According to HSE06 ΔSCF on r2SCAN+rVV10 geometries, a surface Mg atom (bonded to 5 O, and to F of the adsorbate; level with the adsorbate-free surface's top heavy atom) beside reacted F2 (split into 2 × F (on Mg)) on MgO(100) (clean surface) (0.71 nm⁻² coverage) (remark: its lab check passed, but had no case like this; other products may be lower) has a core-level Mg 2p3/2 binding-energy shift (relative to the substrate's own line) of 1.14 eV.